Calculated properties

We ran r²SCAN on BaSrYNbO6 [F-43m] and found that its theoretical energy band gap is 3.5 eV.

When forsterite (magnesium orthosilicate) [Pnma] is calculated with an optimally tuned hybrid, the theoretical energy band gap is 8.7 eV. As measured, it has an optical gap of 7.5 eV (forsterite, single crystal, onset of absorption, possibly excitonic, band gap may be higher, optical transmission).

We ran GW (G0W0 from r2SCAN) on cristobalite-type boron phosphate and found that its theoretical energy band gap is 11.3 eV.

When CsKPt₃Se₄ [C2/c] is calculated with HSE, the theoretical energy band gap is 2.1 eV.